Calculated properties

With MN12-SX, we obtain for Al₂AsIn₄PSb₄ (C2, no. 5) (pressurized to 3 GPa) a calculated Eg of 0.61 eV.
Calculations on Al₂Ga₂S₃Se₂Te (P1, no. 1) with evGW@r2SCAN yield a calculated Eg of 3.63 eV.
With r²SCAN, we obtain for zincblende GaSb (under +4.5% shear between [110] and [001]) a calculated Eg of 0.23 eV. Experiment gives unstrained GaSb (sphalerite, F-43m) a band gap of 0.72 eV.
Calculations on HfZn₂Zr (P4mm, no. 99) with HSE06 yield a calculated Eg of 0.00 eV.